Cmcm ScSi(001) on P63mc GaN(10-10) by r2SCAN+rVV10 (remark: this method failed a lab check: work of separation) → work of separation 1.92 J/m²
Fe(110) on a KDyS2(10-14) substrate by r2SCAN+rVV10 (remark: this method failed a lab check: work of separation) → work of separation 1.45 J/m²
Fd-3m LuIr2(111) on Pnnm InS(010) by r2SCAN+rVV10 (remark: this method failed a lab check: work of separation) → work of separation 3.08 J/m²
Pnnm OsP2(001) on P-3m1 Cs2PtC2(10-10) by r2SCAN+rVV10 → work of separation 0.51 J/m², shortest distance across 3.61 Å, interface dipole 2.78 eV
Rh2P(111) on a MgBe2N2(0001) substrate by r2SCAN+rVV10 (remark: this method failed a lab check: work of separation) → work of separation 1.06 J/m²
hexagonal BN(0001) on a LaSF(001) substrate by r2SCAN+rVV10 → work of separation 0.31 J/m², shortest distance across 3.44 Å, interface dipole -0.34 eV
hexagonal NbN(10-11) on a PtSn(10-10) substrate by r2SCAN+rVV10 → work of separation 2.38 J/m², shortest distance across 2.37 Å, contact potential -0.83 eV
Bi4Te3(10-11) on a PrOCl(001) substrate by r2SCAN+rVV10 → work of separation 0.21 J/m², shortest distance across 3.23 Å, interface dipole -0.21 eV
LaGa2(10-11) on a SrS2(112) substrate by r2SCAN+rVV10 (remark: this method failed a lab check: work of separation) → work of separation 1.58 J/m²
Al2SiO5(101) with a Ni(111) overlayer by r2SCAN+rVV10 (remark: this method failed a lab check: a work of adhesion's change between two substrates) → work of separation 0.92 J/m², work of adhesion (at most twice the metal's surface energy) 0.92 J/m², contact angle 129 degrees
W(110) on Al2O3(01−12) (corundum structure) by r2SCAN+rVV10 (remark: this method failed a lab check: a work of adhesion's change between two substrates) → work of separation 2.10 J/m², work of adhesion (at most twice the metal's surface energy) 2.10 J/m², contact angle 118 degrees
tetragonal MoO2(101) on a GeSb2Te4(0001) substrate by r2SCAN+rVV10 (remark: this method failed a lab check: work of separation) → work of separation 0.68 J/m²